Simulation summary

Ag₃Sc₃Se₈Ti [R3̄m] | r²SCAN | shortest Ti–Se bond length 2.61 Å | shortest Sc–Se bond length 2.71 Å | shortest Ag–Se bond length 2.86 Å
C₁₆H₂₀N₂O [C2] | r2SCAN+rVV10 | electron m* (∥ b) 0.94 m_0 | electron effective mass along a direction 3° from [100] 41 m_0
C₃W₂Zr₂ [C2/m] | r²SCAN | DOS at the Fermi level (SOC included) 0.37 per eV per atom | cohesive energy including spin-orbit coupling 7.61 eV/atom
CH₅MnO₄P [Pnma] | r2SCAN+rVV10 | effective mass of holes in the b direction 9.9 m_0 | mh* along a 37 m_0 | hole effective mass along [001] 47 m_0
Cl₆Cs₃InK₂ [C2/m] | r2SCAN+rVV10 | CBM effective mass 0.89 m_0
Co₃Mn₂Nb [Cmmm] | r²SCAN | plasma energy ħω_p 2.67 eV | RMS Fermi velocity 3.07 ×10⁵ m/s | resistivity–mean free path product (ρλ) 23.2 ×10⁻¹⁶ Ω m² | plasma frequency along the direction where it is lowest 2.60 eV | maximum plasma frequency 2.71 eV | resistivity scaling figure of merit ρλ for the best axis 21.9 ×10⁻¹⁶ Ω m²
FeIrO₆Rb [C2] | r2SCAN+U | O 2p PDOS per atom integrated over occupied states 4.8 | occupied O 2p band centre relative to the VBM -3.12 eV
F₈Lu₂Ra [C2/m] | r²SCAN | G-modulus 43.4 GPa | Young's modulus (Y) 113 GPa | Poisson's ratio 0.30 | crystal density 7.90 g/cm3 | bulk modulus under hydrostatic loading 94.9 GPa | elastic anisotropy index Aᵁ 0.99